substrate-free HfO2 film 6 cation layers thick, cut parallel to the (-111) plane of the monoclinic P21/c crystal, Sm-doped at the slab center, 2 Sm on Hf sites and 1 oxygen vacancy per 44 Å², unpassivated
functional: r²SCAN+rVV10
remark: not checked against measurements
solution energy (taking up bixbyite Sm2O3 and giving off monoclinic HfO2): 0.891 eV per Sm
magnitude of the doping-induced change in the vacuum-level step: 0.64 eV